[rigid-ion Morse (force field)] scandium zirconate (space group No. 148): volume per atom = 12.1 Å³ per atom
[MACE-MPA-0 (machine-learned potential)] Na2 Nb1 O6 Ta1 (space group No. 146): elastic modulus C44 = 47.30 GPa, highest zone-center phonon frequency of the computed cell = 905.9 cm^-1, Poisson's ratio (Voigt–Reuss–Hill average) = 0.278, polycrystalline longitudinal elastic wave velocity vl = 5.802 km/s, shear sound speed (polycrystalline) = 3.216 km/s, θD^el = 460.8 K
[LDA] NaCl-type thallium monoiodide(001) slab, 7.1 Å film (remark: doubtful: it includes the strain energy of another functional's geometry): surface energy = 0.11 J/m²
[PBE] C1 N1 Nb2 (space group No. 25): average DOS within approximately ±0.4 eV of the Fermi level = 0.528 states/eV per atom